Task: estimate the PBEsol + transition-state theory with r²SCAN vibrations result for a vacancy on the Al sublattice in CuAl in C2/m (cell with β = 125°) (remark: the same calculation in r2SCAN missed its lab check on diffusion in compounds; its lowest form is Cu vacancy plus Cu on Al's site).
Answer: log10(D_defect,b / cm² s⁻¹) at 300 °C -10.4